Computed values

- HfTiSSe$_{3}$ in No. 156, neutral S vacancy, 24-atom supercell, elemental reference states: r2SCAN+rVV10 (remark: doubtful: it includes the strain energy of another functional's geometry) formation enthalpy 4.41 eV
- CoFe in No. 65, (010) facet, 4.0-Å-thick slab: DFT (PBEsol) average distance from each atom to its closest neighbor 2.364 Å, slab thickness d between the centres of the outermost atoms 2.048 Å, separation of the closest pair of atoms 2.306 Å
- MoRe$_{3}$S$_{4}$Te$_{4}$ in No. 160: DFT (PBE) lattice parameter a 7.171 Å, c 17.91 Å
- fcc La in No. 225, (001) facet, 15.4-Å-thick slab: DFT (PBEsol) (remark: doubtful) electronic density of states near the Fermi level (within about 0.2 eV) 1.553 states/eV per atom
- MgZnO$_{2}$ in No. 166, (10$\bar{1}$0) facet, 4.4-Å-thick slab: PBE+D3(BJ) CBM depth below vacuum 3.25 eV
- TiHfCN in No. 166, neutral C interstitial, 32 atoms/cell: DFT (PBE) electronic density of states near the Fermi level (within about 0.4 eV) 0.310 states/eV per atom
- AgCu$_{2}$Sn in No. 11, (100) facet, 10.0-Å-thick slab: DFT-LDA (remark: doubtful: it includes the strain energy of another functional's geometry) specific surface energy 1.00 J/m^2
- MgSnAs2 in R3m, In substituting for Mg, 1 in 7: DFT (PBEsol) lattice parameter a 4.311 Å, c 20.76 Å, average bond length at the dopant site (4 nearest neighbors) 2.627 Å, relative change in volume per atom 0.948 %